First-principles data

DFT (r2SCAN) predicts that barium metaniobate (BaNb₂O₆) (space group C2/m) has an electron effective mass along b of 0.60 m₀, a m_e* at 6° from the (100) plane normal of 1.6 m₀ and an effective electron mass at 6° to the c direction of 7.7 m₀.
r2SCAN+U predicts that BaMn₃(P₂O₇)₂ (space group P2₁/c) has a m_e* at 6° from a of 0.46 m₀, an electron effective mass along a direction 6° from the reciprocal axis c* of 0.49 m₀ and an electron effective mass along b of 0.52 m₀.
DFT (r2SCAN) predicts that Rb₂Cu₃F₈ (space group C2/m) has an effective electron mass in the a direction of 45 m₀.
DFT (r2SCAN) gives In₂PuO₆ (space group P4₂/mnm) an in-plane electron effective mass m*_ab of 8.7 m₀ and an electron effective mass along c of 2.7 m₀.